DFT results

HfNbGe [I4/mmm, tetragonal]
functional: r²SCAN
DOS(E$_F$): 0.45 per eV per atom

W2Ru5GaB2 [P4/mbm]
functional: r²SCAN
DOS(E$_F$): 0.23 per eV per atom

LaPt2AlSi [P4/nmm]
functional: r²SCAN
DOS(E$_F$): 0.60 per eV per atom

NaCl-type erbium arsenide
functional: r²SCAN
DOS(E$_F$): 0.081 per eV per atom

NaAgCu$_2$Se$_2$ [P-3m1, trigonal]
functional: r²SCAN
DOS(E$_F$): 0.007 per eV per atom

Ca$_3$Pd$_2$As$_4$ [C2/m, monoclinic]
functional: r²SCAN
DOS(E$_F$): 0.25 per eV per atom

MnPd12Bi3 [P4/mmm]
functional: r²SCAN
DOS(E$_F$): 0.25 per eV per atom

In$_2$Bi [Fmmm, orthorhombic]
functional: r2SCAN+rVV10
DOS(E$_F$): 0.42 per eV per atom